Calculated properties

Palladium on the gallium site in β-Ga₂O₃ (C2/m) (in its lowest form at each charge) was studied in DD-r2SCAN (remark: the supercell may bias an open shell's anisotropy; not checked against measurements), where its slope of the formation energy with tensile biaxial strain in the (001) plane (charge -1, Fermi level at the valence band top) equals -176 meV/% and its slope of the formation energy with tensile strain under uniaxial stress along [100] (charge -1, Fermi level at the valence band top) equals -36 meV/%.
Within RPBE on rescaled rev-vdW-DF2 geometries, S-substituted Al₃Ta(110) (Al-terminated, one Al → S, site depth 1.1 Å) (S relaxes off the site) (remark: the same calculation in rev-vdW-DF2 missed its lab check on pure metals) is found to have a substitution energy (S taken from gaseous H2S minus H2, Al returned to solid Al) of 1.06 eV and a segregation energy (from the like site 4.0 Å deep, negative if this site is favored) of -0.86 eV.
the surface reaction NH₃* + Cl* ⟶ NH₂* + HCl* on the Al/Sc-terminated Al₃Sc(111) slab was studied in optB88-vdW//rev-vdW-DF2 (remark: the same calculation in rev-vdW-DF2 missed its lab check), where its activation barrier from the separately adsorbed reactants equals 1.52 eV.
Within transition-state theory on ωB97M-V//r2SCAN+rVV10, bis(ethylcyclopentadienyl)ruthenium adsorbed on a full inhibitor layer of (3-aminopropyl)triethoxysilane (bound by APTES + H* → SiC7H18NO2* + C2H6O; 1.4 per nm²), less one molecule per cell, on amorphous SiO2 with 4.1 OH per nm² (1.45 nm² cell, gas at 10 Pa) (remark: not checked against measurements; one patch of a glass that a learned potential made; the slab has a lower form; with estimated vibrations) is found to have a log10 of the equilibrium fractional coverage by the intact molecule, ignoring reactions (250 °C) of -2.7.
Within CCSD(T)//ωB97X-D3(BJ), the gas-phase dissociative ionization e⁻ + IrO2I2 → IrOI2 + O⁺ + 2 e⁻ (remark: not checked against measurements; some of this molecule's thresholds have a large triples correction) is found to have a thermochemical threshold energy at 0 K of 16.97 eV.
Within r2SCAN+rVV10, the reaction Si-C + H2S → Si-SH + H-C of one molecule with one Si-C bond in hydrogenated amorphous silicon carbonitride (a-SiCN:H, 39 at.% H, Si₃₆N₂₂C₂₈H₅₄ cell) (at one 1.9 Å bond picked as typical, with the attacked Si bonded to 1 N and 3 C, and the leaving C to 1 H and 3 Si at angles of 104°, 110° and 121° to the bond, in the product) (remark: the glass is a bond-switching model) is found to have a distance from the attacked Si to the leaving C of 2.75 Å, a distance from the attacked Si to the molecule's S of 2.20 Å, a distance from the molecule's S to the transferred H of 2.87 Å and a distance from the leaving C to the transferred H of 1.11 Å.
An ordered monolayer of the thiol C8H18S (R-SH → RS* + ½ H2, R = octyl) on clean Ta(110) was studied in BEEF-vdW on rev-vdW-DF2 geometries (remark: not checked against measurements; a small difference, which magnifies errors), where its reaction energy per added molecule (on going from 3.72 to 4.35 per nm², negative if favourable) equals -2.9 eV and its reaction energy per added molecule (on going from 4.35 to 5.21 per nm², negative if favourable) equals -1.0 eV.
Within HSE, Zn on Si's site in Si2N2O (Cmc21) (in its lowest form at each charge) (remark: not checked against measurements) is found to have a relaxation volume (charge -1, Fermi level at the valence band top) of 11.5 Å³ and a relaxation volume (charge -1, Fermi level at the conduction band bottom) of 2.2 Å³.
Within r2SCAN ΔSCF on r2SCAN+rVV10 geometries, a C atom (bonded to O and 2 C, and to Si of the surface) of intact adsorbed hexafluoroacetylacetone (enol) on pristine (001) facet of C54-type TiSi₂ (coverage 0.64 per nm²) (remark: not checked against measurements; the thin slab distorts; the surface is metastable, as it has a lower form) is found to have a core-level C 1s binding-energy shift (relative to C bonded to O and 2 C in gaseous Hhfac, 1.31, 1.36 and 1.52 Å from its heavy neighbours, after adding the adsorbate-free surface's work function) of -3.68 eV, an initial-state part of the C 1s shift (relative to C bonded to O and 2 C in gaseous Hhfac, 1.31, 1.36 and 1.52 Å from its heavy neighbours, after adding the adsorbate-free surface's work function) of -1.23 eV and a final-state (screening) part of the C 1s shift (relative to C bonded to O and 2 C in gaseous Hhfac, 1.31, 1.36 and 1.52 Å from its heavy neighbours, after adding the adsorbate-free surface's work function) of -2.45 eV.
Within optB88-vdW//rev-vdW-DF2, the reaction SiI3N(C(CH3)(NCH(CH3)2))(CH(CH3)2)* → iPr-amd* + SiI3* on Si-terminated CoSi2(111) (iPr-amd: N,N'-diisopropylacetamidinate) (remark: not checked against measurements; a lower, chelated state may have been missed) is found to have a reaction energy (each species adsorbed separately) of -1.69 eV.
Within r²SCAN, wurtzite-structure Al₀.₇₅Sc₀.₂₅N with 16.7% of its cation sites occupied by Ga ((0001) film at 0% biaxial strain, one quasi-random Al28Sc12Ga8N48 cell) (remark: not checked against measurements) is found to have a longitudinal sound speed along c at open circuit of 8.82 km/s.
TiCl4 adsorbed on bare anatase TiO2(001) (coverage 0.78 per nm², intact) was studied in RPBE-D3//r2SCAN+rVV10 (remark: not checked against measurements; partly dissociated, with a bond stretched by over 18%; the real surface's reconstruction is left out; at best metastable, as a reacted form is lower in r2SCAN+rVV10; a bond of the surface opens), where its adsorption energy (negative if bound) equals -2.51 eV.